Simulation summary

When VTiNb2S8 (Cm) (biaxially strained by +3% in the (001) plane) is calculated with DFT-HSE06, the magnetic moment is 0.18 μB per atom. We ran DFT (LDA) on VZr2MoN4 (P4mm) and found that its magnetic moment is 0.11 μB per atom. Measurements on unstrained MnCr2O4 (spinel, Fd-3m) find a saturation moment per atom of 0.171 μB. When MnCr2O4 (Fd-3m) (on the lattice of CuCr2O4) is calculated with HSEsol, the magnetic moment is 0.14 μB per atom. When CuCoW4 (R-3m) is calculated with DFT-PBEsol, the magnetic moment is 0.15 μB per atom. We ran DFT-PBEsol on ReSTe (P-6m2) and found that its magnetic moment is 0.00 μB per atom. When Heusler InAu2Tm is calculated with PBE+U, the magnetic moment is 0.36 μB per atom. We ran LAK on HfVO4 (P21/c) (on the lattice of TiVO4) and found that its magnetic moment is 0.17 μB per atom. When AlFeLa2O6 (P4/mmm) (10 GPa) is calculated with DFT-PBEsol (remark: doubtful), the magnetic moment is 0.23 μB per atom. We ran WC on layered LiNiO2 (R-3m) (+1.2% biaxial strain in the (0001) plane) and found that its magnetic moment is 0.25 μB per atom. When TiCrN2 (P4/mmm) is calculated with DFT (LDA), the magnetic moment is 0.55 μB per atom. When CrAuO2 (R-3m) (constrained to the AgCrO2 lattice) is calculated with WC, the magnetic moment is 0.75 μB per atom. We ran DFT-PBE on a nanosheet of V3GeSe8 (strained +2.4% along both in-plane axes) and found that its magnetic moment is 0.06 μB per atom. We ran DFT (LDA) on CuSc2S3Se (P-6m2) (uniaxial [11-20] strain of -1.5%) and found that its magnetic moment is 0.05 μB per atom. When Cd3Cr2Si4O14 (C2) is calculated with DFT-r2SCAN, the magnetic moment is 0.26 μB per atom. When Zn4Mn3Re (P4/mmm) is calculated with DFT-PBEsol, the magnetic moment is 1.20 μB per atom. As measured, unstrained GaMnNi2 (Fm-3m) has a saturation moment per atom of 1 μB (bulk samples). When L21 GaMnNi2 ((001)-plane biaxial strain: +1%, cell clamped out of plane) is calculated with DFT-PBE, the magnetic moment is 1.03 μB per atom. We ran DFT (LDA) on TiPS3 (R-3) (constrained to the TiPSe3 lattice) and found that its magnetic moment is 0.04 μB per atom. We ran DFT (LDA) on SnCoS3 (R3c) (alternating spin-up and spin-down (0001) planes) and found that its magnetic moment is 0.00 μB per atom. We ran PBE+U on Mn2SbNbO7 (Ima2) and found that its magnetic moment is 0.00 μB per atom. When FeCrSi2 (P21) (+1.5% uniaxial strain along [100]) is calculated with DFT-PBE, the magnetic moment is 0.33 μB per atom. When YMnGe3 (Cmmm) is calculated with DFT-PBE, the magnetic moment is 0.00 μB per atom. We ran DFT-PBE on hexagonal MnNiGe (P63/mmc) (-2% biaxial strain in the (0001) plane) and found that its magnetic moment is 0.91 μB per atom. We ran DFT-HSE06 on ZnMn2CdTe4 (Pm) and found that its magnetic moment is 1.25 μB per atom. When PdPtFeMn (Pmmm) is calculated with DFT-PBEsol, the magnetic moment is 0.00 μB per atom.